Calculated properties

Calculations on the cadmium mercury zinc sulfide CdHgZnS3 (Imm2) with TASK yield a harmonic average of the effective mass of holes over crystal directions of 0.401 m_e.